Calculated properties

Neutral interstitial Li (Li_i) in rhombohedral InGa2AlO6 (space group No. 146) (40-atom simulation cell) was studied in PBEsol, where its largest displacement of a host atom equals 0.287 Å.